DFT results

| Crystal | Space group | Theory | Result |
|---|---|---|---|
| Mg3ZnTe4 | P-43m | G0W0 from r2SCAN | calculated G₀W₀ quasiparticle gap to which the spectrum is aligned 3.48 eV |
| CdAlSbS | R3m | G0W0 from r2SCAN | calculated G₀W₀ quasiparticle gap to which the spectrum is aligned 1.29 eV; calculated G0W0 band gap 1.29 eV |